Computed values

* amorphous InGaZnO4 of low density (4.75 g/cm³), O atom (bonded to 2 In, 1 Ga and 1 Zn at 1.88 to 2.28 Å), defect-free, quenched sample 7: HSE06 on r2SCAN geometries (remark: such values missed their lab check; a learned potential made the glass) ¹⁷O quadrupolar coupling constant C_Q 2.80 MHz
* low quartz (silicon(IV) oxide), pair made of a B substitutional on Si and a Ge substitutional on Si, charge +1, spin 1, about C1 symmetry, nucleus: B with 4 O at 1.41 to 1.46 Å, part of the defect, 1.46 Å from the atom with the most spin: r2SCAN on HSE06 geometries (remark: HSE06, which gave the structure, may spread the hole too far) ¹¹B quadrupolar coupling constant CQ -0.64 MHz, spin-up minus spin-down electron count in the atom's Voronoi cell -0.033 electrons
* vacuum-separated HfO2 (110) slab containing 8 cation layers and constructed from the monoclinic structure (space group P21/c), 1 O replaced by NH on each surface per 38 Å² cell: r2SCAN+rVV10 (remark: not checked against measurements) Δd_1,2/d_bulk (cation layers counted from the surface, average of both surfaces) -15.0 %, Δd_2,3/d_bulk (cation layers counted from the surface, average of both surfaces) 6.5 %, Δd_3,4/d_bulk (cation layers counted from the surface, average of both surfaces) -4.6 %, Δd_4,5/d_bulk (cation layers counted from the surface, average of both surfaces) 2.6 %
* bare Ru(0001), reaction Hf(NMe2)4 → C8H23HfN4* + H* (by C-H scission; Hf(NMe2)4 = tetrakis(dimethylamido)hafnium) at a full inhibitor layer of 3-hexyne (bound by hexyne → C6H9* + ½ H2; 3.2 per nm²), less one molecule per cell,, 1.57 nm² cell, gas at 10 Pa: transition-state theory on r2SCAN+rVV10 (remark: not checked against measurements; assumes that the H is carried off; with estimated vibrations) log10 of the site-normalized net reaction rate in s⁻¹ at 150 °C, with competing channels neglected -7.9, log10 of the site-normalized net reaction rate in s⁻¹ at 250 °C, with competing channels neglected -7.7, log10 of the site-normalized net reaction rate in s⁻¹ at 350 °C, with competing channels neglected -7.5